Cs2AuPS4 in Pbcm by r²SCAN+rVV10 -> hole effective mass along the c axis 0.85 m₀, m*h,a 3.1 m₀, effective mass of holes in the b direction 15 m₀
Ca₃CoNb₂O₉ in P2₁/c by r²SCAN+U -> effective mass of holes in the b direction 6.0 m₀, hole effective mass at 7 degrees from the direction perpendicular to the bc plane 8.9 m₀, effective hole mass along a direction tilted 7° from the c axis 16 m₀
RbScPuBr₆ in P3̄1c by r²SCAN+rVV10 -> valence-band hole effective mass within the ab plane 21 m₀
CH₇F₅N₆O₂S in P1̄ by r²SCAN+rVV10 -> mh at 6° to [100] 33 m₀
Gd₂Te₄O₁₁ in C2/c by r2SCAN meta-GGA -> m* of holes at 6° from the normal to (001) 1.1 m₀, effective mass of holes in the b direction 4.0 m₀, mh at 6° to [100] 5.7 m₀
Y2AgAuSe4 in P-6m2 by r²SCAN+rVV10 -> valence-band hole effective mass within the ab plane 0.59 m₀, hole effective mass along the c axis 0.60 m₀
C₈H₁₀N₄O₄S in P1̄ by r²SCAN+rVV10 -> mh at 5° to [100] 3.5 m₀, hole effective mass mh* at 4° from [010] 26 m₀
RbCaLaBr₆ in P3̄1c by r²SCAN+rVV10 -> valence-band hole effective mass within the ab plane 13 m₀, hole effective mass along the c axis 2.2 m₀
K₄WO₅ in P1̄ by r2SCAN meta-GGA -> mh at 2° to [100] 43 m₀
MgZnTi₂O₆ in R3 by r2SCAN meta-GGA -> valence-band hole effective mass within the ab plane 3.1 m₀, hole effective mass along the c axis 2.6 m₀
KSnCl3 in R3c by r²SCAN+rVV10 -> valence-band hole effective mass within the ab plane 1.4 m₀, hole effective mass along the c axis 4.3 m₀
MgMnO2 in Pmmn by r²SCAN+U -> m*h,a 2.1 m₀, effective mass of holes in the b direction 2.4 m₀, hole effective mass along the c axis 3.1 m₀
BaCu3InS4 in Ama2 by r2SCAN meta-GGA -> m*h,a 0.43 m₀, hole effective mass along the c axis 3.9 m₀, effective mass of holes in the b direction 8.7 m₀
Na₂CuAlF₇ in Imma by r2SCAN meta-GGA -> effective mass of holes in the b direction 2.5 m₀, hole effective mass along the c axis 5.0 m₀
C₁₀H₁₁N₃O₄ in P1̄ by r²SCAN+rVV10 -> effective hole mass at 3 degrees from the direction perpendicular to the a–c plane 6.1 m₀, m*h,a 14 m₀
Ge(PO4)(OH) in P21/c by r2SCAN meta-GGA -> hole effective mass at 13 degrees from the direction perpendicular to the bc plane 1.5 m₀, effective mass of holes in the b direction 2.9 m₀, effective hole mass along a direction tilted 13° from the c axis 3.3 m₀
chromium nitride (CrN) in Immm by r2SCAN meta-GGA -> m*h,a 0.81 m₀, effective mass of holes in the b direction 0.81 m₀, hole effective mass along the c axis 2.5 m₀
Sn4SiSe6 in Cc by r²SCAN+rVV10 -> m*h,a 0.17 m₀, hole effective mass perpendicular to the ab plane 2.4 m₀, effective mass of holes in the b direction 5.5 m₀
Cs3Pb2I2Cl5 in I4/mmm by r²SCAN+rVV10 -> valence-band hole effective mass within the ab plane 0.32 m₀
potassium manganese chloride (KMnCl₃) in P4/mbm by r²SCAN+U -> valence-band hole effective mass within the ab plane 4.9 m₀, hole effective mass along the c axis 12 m₀
TlLaI in P-3m1 by r²SCAN+rVV10 -> valence-band hole effective mass within the ab plane 0.50 m₀, hole effective mass along the c axis 1.1 m₀
BaCrV₂O₈ in P3̄m1 by r²SCAN+U -> valence-band hole effective mass within the ab plane 3.5 m₀
TlICl4 in Fddd by r²SCAN+rVV10 -> hole effective mass along the c axis 1.9 m₀, effective mass of holes in the b direction 2.2 m₀, m*h,a 6.1 m₀
BaCaF4 in I41/amd by r2SCAN meta-GGA -> valence-band hole effective mass within the ab plane 2.8 m₀
NaV₃O₇ in C2 by r²SCAN+U -> effective mass of holes in the b direction 2.0 m₀, effective mass of holes at an angle of 3° to [101] 2.5 m₀, effective mass of holes at an angle of 20° to [101̄] 6.5 m₀
Na₃Bi₂CrSe₆ in C2/m by r²SCAN+rVV10 -> mh at 2° to [100] 0.66 m₀, effective mass of holes in the b direction 0.98 m₀, m* of holes at 2° from the normal to (001) 2.5 m₀
LaIn(PO₄)₂ in P3̄ by r2SCAN meta-GGA -> valence-band hole effective mass within the ab plane 2.8 m₀, hole effective mass along the c axis 2.5 m₀
GeTaF7 in P21/m by r²SCAN+rVV10 -> effective mass of holes in the b direction 5.2 m₀, effective mass of holes at an angle of 2° to [101] 5.4 m₀, effective mass of holes at an angle of 18° to [101̄] 8.5 m₀
SrCa₂As₂ in P3̄m1 by r²SCAN+rVV10 -> valence-band hole effective mass within the ab plane 2.8 m₀, hole effective mass along the c axis 0.39 m₀
BaCa₂CoF₈ in P2/m by r²SCAN+U -> effective mass of holes in the b direction 14 m₀
orthorhombic yttrium fluoride by r2SCAN meta-GGA -> effective mass of holes in the b direction 5.3 m₀, hole effective mass along the c axis 11 m₀, m*h,a 30 m₀
C₅H₅CuN₃O₅ in Pnma by r²SCAN+rVV10 -> m*h,a 19 m₀, effective mass of holes in the b direction 28 m₀